Within PBEsol on HSE06 geometries, a defect pair of magnesium replacing hafnium and an oxygen vacancy in orthorhombic HfO2 (space group Pca2_1, orthorhombic) (charge -1, spin 1/2, on the O site with 3 Hf at a mean 2.10 Å, about C1 symmetry, nucleus: Hf with 6 O at 2.02 to 2.20 Å, with the most spin) (remark: the electron may be partly the host's own) is found to have a N↑ − N↓ in the atom's Voronoi cell of 0.239 electrons.
A defect pair of boron replacing carbon and phosphorus replacing silicon in 4H-SiC (4H polytype, charge +1, spin 1/2, on the quasi-cubic site of C and the quasi-cubic site of Si, about C1 symmetry, nucleus: Si with 3 C at 1.87 to 1.91 Å and 1 B at 2.00 Å, 2.0 Å from the atom with the most spin) was studied in HSE06, where its N↑ − N↓ in the atom's Voronoi cell equals 0.060 electrons, its s-orbital spin population in the atom's PAW sphere equals 0.001 electrons, its p-orbital spin population in the atom's PAW sphere equals 0.034 electrons and its d-projected spin magnetization within the atom's PAW sphere equals 0.012 electrons.
A defect pair of platinum at a substitutional site and tin at a substitutional site in c-Si (charge -1, spin 1/2, about C1 symmetry, nucleus: Si with 4 Si at 2.36 to 2.37 Å, 3.83 Å from the atom with the most spin, mean of 2 alike) was studied in PBEsol on HSE06 geometries (remark: not a gapped ground state in this method; sensitive to the k-mesh), where its N↑ − N↓ in the atom's Voronoi cell equals 0.018 electrons.
A defect pair of nitrogen replacing oxygen and nitrogen replacing oxygen in A-La2O3 (charge +3, spin 1/2, on the O site with 4 La at a mean 2.39 Å and the O site with 4 La at a mean 2.39 Å, about Ci symmetry, nucleus: La with 6 O at 2.35 to 3.04 Å and 2 N at 2.58 to 2.61 Å, 2.58 Å from the atom with the most spin, mean of 2 alike) was studied in r2SCAN on HSE06 geometries, where its N↑ − N↓ in the atom's Voronoi cell equals 0.041 electrons.
Within HSE06, a defect pair of tantalum replacing zirconium and yttrium replacing zirconium in monoclinic ZrO2 (charge -1, spin 1/2, about C1 symmetry, nucleus: Zr with 7 O at 2.07 to 2.26 Å, 3.46 Å from the atom with the most spin) is found to have a N↑ − N↓ in the atom's Voronoi cell of 0.013 electrons, a s-orbital spin population in the atom's PAW sphere of 0.002 electrons and a d-projected spin magnetization within the atom's PAW sphere of 0.010 electrons.
Fe on Ge's site in rutile GeO2 (space group P42/mnm) (charge -1, spin 5/2, about D2h symmetry, nucleus: Fe with 6 O at 1.96 to 1.99 Å, part of the defect and with the most spin) was studied in r2SCAN on HSE06 geometries, where its N↑ − N↓ in the atom's Voronoi cell equals 4.199 electrons.
O on P's site next to Si on Ga's site in zinc-blende GaP (space group F-43m) (charge -1, spin 1/2, about C1 symmetry, nucleus: Ga with 4 P at 2.37 to 2.39 Å, 4.25 Å from the atom with the most spin) was studied in r2SCAN on HSE06 geometries (remark: this charge is never the stable one), where its N↑ − N↓ in the atom's Voronoi cell equals 0.030 electrons.
Within DD-PBE0 on HSE06 geometries, a defect pair of nitrogen replacing arsenic and silicon replacing gallium in zinc-blende GaAs (space group F-43m, cubic) (charge 0, spin 1/2, about Cs symmetry, nucleus: Ga with 4 As at 2.44 to 2.51 Å, 4.3 Å from the atom with the most spin, mean of 2 alike) (remark: this charge is never the stable one; probably depends on the cell's size) is found to have a N↑ − N↓ in the atom's Voronoi cell of 0.026 electrons.
Within DD-PBE0 on HSE06 geometries, Al on Hf's site next to W on Hf's site in HfZrO4 (space group Pc) (polar orthorhombic phase, Hf and Zr in alternate (001) planes, charge -1, spin 1, about C1 symmetry, nucleus: Zr with 7 O at 2.02 to 2.34 Å, 3.41 Å from the atom with the most spin) is found to have a N↑ − N↓ in the atom's Voronoi cell of 0.005 electrons.
N on O's site next to interstitial Cu in α-Al2O3 (space group R-3c) (charge -1, spin 1/2, about C1 symmetry, nucleus: O with 4 Al at 1.85 to 2.08 Å, 2.08 Å from the atom with the most spin) was studied in r2SCAN on HSE06 geometries (remark: this charge is never the stable one), where its N↑ − N↓ in the atom's Voronoi cell equals 0.104 electrons.
Within r2SCAN on HSE06 geometries, a defect pair of germanium at a substitutional site and nitrogen at a substitutional site in diamond (C) (charge 0, spin 1/2, about Cs symmetry, nucleus: C with 4 C at 1.49 to 1.55 Å, 1.49 Å from the atom with the most spin, mean of 2 alike) is found to have a N↑ − N↓ in the atom's Voronoi cell of -0.005 electrons.
A defect pair of silicon replacing indium and an indium vacancy in zinc-blende InP (charge -1, spin 1/2, about C1 symmetry, nucleus: P with 4 In at 2.56 to 2.60 Å, 4.05 Å from the atom with the most spin) was studied in PBEsol on HSE06 geometries, where its N↑ − N↓ in the atom's Voronoi cell equals 0.046 electrons.